Simulation summary

rev-vdW-DF2 gives the band of the O-H stretch of weakly hydrogen-bonded OH bonded to Si (the higher in wavenumber of 2 such; 2 modes per cell) at the reacting site after the step O-H* + HfCl4 → O-HfCl3* + HCl on alpha-cristobalite SiO$_{2}$ (101) surface carrying 4.9 × 10¹⁴ single silanols/cm² (supercell cross-section 1.6 nm²) (remark: the product may have lower forms) a mean length of the stretching bonds of 0.974 Å.
r²SCAN+rVV10 predicts that the band of the antisymmetric Mo-O stretch of O bonded to Mo (one mode per cell) at the reacting site after the step Si-H* + MoO2Cl2 → Si-MoO2Cl* + HCl on Si(110):H with one H on every atop site (supercell cross-section 1.3 nm²) (remark: the product may have lower forms) has a mean length of the stretching bonds of 1.685 Å and a Cartesian force constant between the bond's two atoms (along the bond) of 48.9 eV/Å².
r²SCAN+rVV10 predicts that the band of the N-H stretch of weakly hydrogen-bonded NH bonded to two Si (one mode per cell) at the reacting site before the step N-H* + SiH3(NiPr2) → N-SiH3* + HNiPr2 on β-Si$_{3}$N$_{4}$(0001) (NH$_{2}$: 6.0 nm⁻², NH: 6.0 nm⁻²) (supercell cross-section 1.5 nm²) has a mean length of the stretching bonds of 1.021 Å, a Cartesian force constant between the bond's two atoms (along the bond) of 38.1 eV/Å² and a hydrogen-bond length from H to N of 2.24 Å.
rev-vdW-DF2 gives the band of the symmetric C-H stretch of CH3 bonded to Si (3 modes per cell) at the reacting site after the step O-H* + SiMe3(NMe2) → O-SiMe3* + HNMe2 on (-111) facet of monoclinic HfO$_{2}$ hydroxylated to 2.3 terminal and 2.3 bridging OH sites per nm² (supercell cross-section 1.3 nm²) (remark: the product may have lower forms) a mean length of the stretching bonds of 1.104 Å.
rev-vdW-DF2 gives the band of the O-H stretch of hydrogen-bonded OH bonded to two Al (the lower in wavenumber of 2 such; one mode per cell) at the reacting site after the step O-H* + MoCl5 → O-MoCl4* + HCl on OH-terminated α-Al$_{2}$O$_{3}$(0001) with 15.3 bridging OH nm⁻² (supercell cross-section 1.4 nm²) (remark: the product may have lower forms) a mean length of the stretching bonds of 0.986 Å.
r²SCAN+rVV10 gives the band of the symmetric Si-C stretch of CH3 bonded to Si (one mode per cell) at the reacting site after the step Si-H* + SiMe3(NMe2) → Si-SiMe3* + HNMe2 on Si0.5Ge0.5(100)-(2×1), with one H on each dimer atom (1.2 nm² cell) (remark: one random arrangement of the alloy; the product may have lower forms) a mean length of the stretching bonds of 1.873 Å, a Cartesian force constant between the bond's two atoms (along the bond) of 14.1 eV/Å² and a share of the named motion in the band of 78 %.